{"formula": "clean TiN (100) facet", "case": "reaction [C4H7O]* + Mo(cht)(CO)3 → [C4H7O]Mo(cht)(CO)2* + CO (Mo(cht)(CO)3 = tricarbonyl(cycloheptatriene)molybdenum) at a full inhibitor layer of butanal (bound by butanal → C4H7O* + ½ H2; 5.6 per nm²), supercell area of 1.78 nm²", "xc": "r2SCAN+rVV10", "remark": "not checked against measurements; a spectator ligand has slipped on or left its metal", "saddle-point energy relative to the isolated reactants [eV]": 2.39, "adsorbed-product state energy with respect to the isolated reactants [eV]": 1.92, "reaction energy from the separated reactants to the separated products [eV]": 2.00}
{"formula": "Si₃N₄ in non-crystalline form", "case": "one Kr atom, at the minimum-energy site of one simulation cell, centre 2.33 Å from the closest atom of the guest-free glass, closest contact Kr···N = 2.60 Å", "xc": "r2SCAN on r2SCAN+rVV10 geometries", "remark": "not checked against measurements; a learned potential made the glass", "solution energy E_sol (gas-phase reference, negative = bound) [eV]": 2.54}